Simulation summary

In3Ga3Al2N8 (P3m1, #156) by HSE06@PBE → calculated smallest direct gap 1.437 eV
ordered MoS0.5Te1.5 (P-3m1, #164) by LDA (remark: doubtful: the gap is so narrow that the bands may be crossed or inverted) → calculated smallest direct gap 0.024 eV
In6WO12 (R-3) by HSE06@PBE → calculated smallest direct gap 3.736 eV
MgCaO2 (R-3m, #166), +1% biaxial strain parallel to (11-20) by PBEsol → calculated smallest direct gap 4.238 eV